First-principles data

MnPtTe (#160), uniaxial [1-100] strain of -0.5% by DFT (PBEsol) → mean atomic volume 20.2 Å^3/atom
Sr2PtI (#11) by hybrid DFT (HSE06) (remark: doubtful: it includes the strain energy of another functional's geometry) → E_form -1.21 eV per atom
Zr3Ti3CoSeS (#174) by r2SCAN+rVV10 → E_form -0.90 eV per atom
Ta4ZnPbC2 (P-6m2) by DFT (PBEsol) → mean atomic volume 15.0 Å^3/atom
RbTaP2O8 (#12), uniaxial [001] strain of +1.5% by PET-MAD-S 1.6 (machine-learned potential) → strain energy 0.329 meV per atom, uniaxial stress σ (positive in tension) 0.433 GPa
Ba4Hg2AsP3 (#1), ordered P1 structure with 38% unlike-atom pairs by DFT (r2SCAN) → E − E(Cm order, 44% unlike pairs) 2.669 meV per atom
Sc2S3 (#70), uniaxial [001] strain of +0.8% by hybrid DFT (HSE06) → mean atomic volume 21.4 Å^3/atom
CoPd2Zn (#99) by DFT (r2SCAN) → magnetization M 0.48 Bohr magnetons per atom
FeNiAu2 (#99) by optPBE-vdW → near-Fermi-level density of states (DOS, window half-width ≈ 0.2 eV) 0.815 states/eV per atom, average electron speed at the Fermi level 2.998 10⁵ m/s, electron spin polarization in an energy window around EF -62.29 %, maximum spin magnetic moment on a single atom 2.885 μ_B, magnetocrystalline anisotropy energy (MAE, easy axis positive) -0.098 meV per atom, volumetric magnetocrystalline anisotropy Kmc (positive for easy axis, negative for easy plane) -1.047 MJ/m³
CaIrPb2 (Cmcm), -2% biaxial strain in the (001) plane by hybrid DFT (HSE06) → near-Fermi-level density of states (DOS, window half-width ≈ 0.2 eV) 0.375 states/eV per atom, strain energy 5.602 meV per atom, average of the two in-plane principal stresses (tension taken as positive) -1.928 GPa
BiPbF7 (#2) by HISS → calculated Eg 3.15 eV
Zr2CdC (#194) by PET-OMat-S (machine-learned potential) → GH 52.98 GPa, E_Hill 134.6 GPa, elastic tensor component C11 211.4 GPa, elastic tensor component C12 60.98 GPa, elastic tensor component C13 45.21 GPa, elastic tensor component C33 163.3 GPa